Computed values

Si vacancy close to the SiO₂/4H-SiC interface, SiO₂ covering both polar faces of the 4H-SiC, 3.8 Å from the SiO₂/4H-SiC(0001̄) interface (C face, interface 2), on the SiC side, site bonded to 4 C
functional: r2SCAN meta-GGA
remark: one site in one model; shallow levels aren't counted; the defect moves or rebonds away from this site
favoured charge state with the Fermi energy at the 4H-SiC VBM: 2 e
stable charge q for a Fermi energy at the 4H-SiC conduction-band edge: -3 e